Calculated properties

At the ωB97M-V//ωB97X-D3(BJ) level, gaseous VEt4 (name: tetraethylvanadium) shows a V 3d share of the extra electron's orbital in the relaxed anion of 95 % and a root-mean-square radius of the extra electron's orbital in the relaxed anion of 1.1 Å. According to G0W0@ωB97X-D3(BJ)//ωB97X-D3(BJ), gaseous W(CO)4 (name: tetracarbonyltungsten) (remark: not checked against measurements) has a binding energy of occupied level 7 (counted from the highest, with levels of like energy grouped) of 15.8 eV, a binding energy of occupied level 8 (counted from the highest, with levels of like energy grouped) of 16.2 eV, a binding energy of occupied level 9 (counted from the highest, with levels of like energy grouped) of 18.1 eV, a binding energy of occupied level 10 (counted from the highest, with levels of like energy grouped) of 18.7 eV, a binding energy of occupied level 11 (counted from the highest, with levels of like energy grouped) of 19.1 eV and a binding energy of occupied level 12 (counted from the highest, with levels of like energy grouped) of 33.6 eV. At the r2SCAN+rVV10 level, the etch step (*O)3Si(NH2) + HCl(g) → (*O)2SiCl(NH2) + *OH (HCl breaking the Si-O back bond) on α-cristobalite SiO2(101) with 4.9 single silanols per nm² (1.63 nm² cell) (remark: not checked against measurements; a proton is already shared or passed in the adsorbed state) shows an adsorption energy before reaction (negative if bound) of -0.87 eV. At the optB88-vdW//rev-vdW-DF2 level, CH3CH(CH3)OH on CH2CHCHCH2/Mo(110) at a precoverage of 1.8 CH2CHCHCH2/nm² (A = 1.12 nm²) (remark: the same calculation in rev-vdW-DF2 missed its lab check on clean surfaces; the layer has a lower arrangement that the search missed) shows an adsorption energy (negative if bound) of -0.88 eV and a change in adsorption energy from the clean surface (positive if weaker) of 0.20 eV. At the HSE06 level, Cr incorporated on the Zr sublattice (Cr_Zr) in m-ZrO2 (charge +1, spin 1/2, about C1 symmetry, nucleus: O with 1 Cr at 1.62 Å and 2 Zr at 2.43 to 2.58 Å, 1.62 Å from the atom with the most spin) shows an isotropic ¹⁷O hyperfine coupling a of 14.4 MHz, an axial ¹⁷O hyperfine coupling b (A∥ = a + 2b) of -8.09 MHz, a quadrupole coupling eQVzz/h of ¹⁷O of 1.04 MHz, a field-gradient asymmetry η of 0.87, a net spin on the atom (in its Voronoi cell) of -0.167 electrons and a net s spin on the atom (in its PAW sphere) of -0.003 electrons. According to rev-vdW-DF2, a single Sb adatom on clean MgO(100) (remark: the same calculation in r2SCAN+rVV10 missed its lab check on barriers; the search for paths was incomplete; a saddle lies slightly off the traced path; assumes that the spin changes freely along the path) has a hopping diffusion barrier in the easiest direction of 0.392 eV. At the RPBE//rev-vdW-DF2 level, the step CH3CH(CH3)OH* → CH3CH(CH3)O* + H* on hfac-precovered Ru(0001) (1.3 hfac/nm²) (1.59 nm² cell, hfac: hexafluoroacetylacetonate) (remark: the barrier may be too high, as the path starts above the reactants' lowest state) shows an activation barrier from the adsorbed reactant of 1.19 eV. According to r²SCAN, an In atom (bonded to 5 O; to 6 O without the defect; 2.02 Å from the defect) at an O vacancy (charge +2; the missing O was bonded to 1 In, 2 Ga and 1 Zn; nearest metals In at 2.0 Å, Ga at 2.0 Å, Zn at 2.2 Å, Ga at 2.4 Å and Ga at 3.4 Å) in amorphous InGaZnO_x (In/Ga/Zn molar ratio 2/3/1) (remark: such values missed their lab check, which had only other elements; a learned potential made the glass; includes a lasting rearrangement of the glass; the sign means little, as η is near 1) has a quadrupole coupling C_Q of ¹¹⁵In of 116 MHz and a field-gradient asymmetry η of 0.94. At the PBE0-D3(BJ)//ωB97X-D3(BJ) level, the gas-phase oxidative addition IrCp + CH3OH → IrH(CH3O)Cp (remark: the same calculation in ωB97M-V missed its lab check on activation energies; strong spin-orbit coupling is left out) shows an activation enthalpy at 298 K (from separated reactants, triplet path) of -52.6 kJ/mol. At the r²SCAN level, Ca incorporated on the Hf sublattice next to W incorporated on the Hf sublattice (Ca_Hf–W_Hf) in monoclinic HfO2 (lowest formation energy configuration for each q) (remark: not checked against measurements) shows a relaxation volume (charge -2, Fermi level at the valence band top) of 7.5 Å³ and a relaxation volume (charge -2, Fermi level at the conduction band bottom) of 5.8 Å³. At the DD-PBE0 on HSE06 geometries level, La on Hf's site next to Y on Zr's site in HfZrO4 (Pc) (polar orthorhombic phase, Hf and Zr in alternate (001) planes, charge -1, spin 1/2, about C1 symmetry, nucleus: O with 2 Hf at 2.05 to 2.12 Å and 1 Zr at 2.17 Å, 2.71 Å from the atom with the most spin) (remark: this charge is never the stable one; the defect's images may have set the spin's place) shows an isotropic ¹⁷O hyperfine coupling a of -4.98 MHz, an axial ¹⁷O hyperfine coupling b (A∥ = a + 2b) of -6.21 MHz, a quadrupole coupling eQVzz/h of ¹⁷O of 1.03 MHz and a net spin on the atom (in its Voronoi cell) of 0.035 electrons. At the r2SCAN+rVV10 on rev-vdW-DF2 geometries level, an ordered monolayer of the thiol C6H5F9S (R-SH → RS* + ½ H2, R = 1H,1H,2H,2H-perfluorohexyl) on bare Al(111) (2.42 molecules per nm², 1 per cell) (remark: not checked against measurements) shows a work function of the uncoated surface of 4.16 eV.